BeO (beryllia) (P63mc, hexagonal), wurtzite, (10-10)[-12-10] shear, all other stress components relaxed; DFT-r2SCAN; modulus of rigidity at low strain 166 GPa
TiSi2 (titanium disilicide) (Cmcm, orthorhombic), C49 structure with a < c < b, shear stress on (010) along [001] only, all other components zero; DFT-r2SCAN; modulus of rigidity at low strain 130 GPa
CoSi (cobalt monosilicide) (P213, cubic), B20 structure, shear strain on (001) in the [110] direction, with all other stresses relaxed; DFT-r2SCAN; modulus of rigidity at low strain 136 GPa
Ni2Si (dinickel silicide) (Pnma, orthorhombic), structure type Co2Si, b < a < c, shear plane (101), shear direction [010], all other σij = 0; DFT-r2SCAN; modulus of rigidity at low strain 77 GPa